TiBBi (space group Cmcm) | r²SCAN | shear modulus 30 GPa | elastic modulus 74 GPa
SrZn15S16 (space group Pm) | PBEsol | mass per unit volume 4.11 g/cc | decomposition energy (negative if stable) 36 meV/atom
NaHoTi2O6 (space group P21/m) | r²SCAN (remark: 4f moments left out) | net magnetization 0.00 μ_B/atom
MgZr6Ga (space group Fm-3m) | r²SCAN | atomic volume 21.4 A^3/atom
ordered Mg0.2Cd0.8O (space group I4/mmm) | r2SCAN+rVV10 | K_0 155 GPa
BeSiP2 (space group Pna21) | r²SCAN | calculated energy band gap 1.46 eV
CuIn5Se4S4 (space group F-43m) | HSE06 with spin-orbit coupling | calculated energy band gap 1.09 eV [lab value: CuIn5Se4S4 (phase not stated): band gap 1.3 eV (film, spray-pyrolysed)]
LiCaLu31O46 (space group P1) | r²SCAN | shear modulus 70 GPa | elastic modulus 183 GPa
BaPtSe2 (space group Cmcm), (130) surface | r2SCAN+rVV10 | work function 3.55 eV
(100) nickel orthovanadate surface (space group P4332) | r²SCAN | surface formation energy 1.03 J/m²
(100) PdV2O6 surface (space group P-1) | r2SCAN+U+rVV10 | IP 6.74 eV
KTl3MnV2TeO12 (space group P1) | r2SCAN+rVV10 | K_0 51 GPa